Simulation summary

Q: What does r2SCAN+rVV10 give for the band of the torsion of OH bonded to Si (one mode per cell) at the reacting site before the step O-HfBr3* + NH3 → O-HfBr2(NH2)* + HBr (earlier: HfBr4 binds at O-H and loses Br as HBr) on α-cristobalite SiO2(101) with 4.9 single silanols per nm² (1.6 nm² cell) (remark: not checked against measurements)?
A: The IR band intensity per simulation cell (electric field along the surface normal) is 0.7 km/mol.

Q: What does r2SCAN+rVV10 give for the band of the rock of GeH3 bonded to Si (mixed with the motion of the slab's own bonds; 4 modes per cell) at the reacting site after the step Ge2H6(g) → GeH3* + GeH3* (at the two atoms of one dimer (bare Si and bare Si)) on otherwise H-passivated Si(001)-(2×1) surface (supercell cross-section 2.4 nm²) (remark: not checked against measurements; the product may have lower forms)?
A: The IR band intensity per simulation cell (electric field along the surface normal) is 0.9 km/mol.

Task: estimate the rev-vdW-DF2 result for the band of the antisymmetric N-H stretch of weakly hydrogen-bonded NH2 bonded to Si (mixed with the symmetric N-H stretch of hydrogen-bonded NH2 bonded to Si; one mode per cell) at the reacting site before the step N-H* + HfCl4 → N-HfCl3* + HCl on a-Si<sub>3</sub>N<sub>4</sub> surface (4.3 NH<sub>2</sub> nm⁻², 4.3 NH nm⁻²) (supercell cross-section 1.2 nm²) (remark: not checked against measurements; one small patch, and a learned potential made the glass).
Answer: IR band intensity per simulation cell (electric field along the surface normal) 2.5 km/mol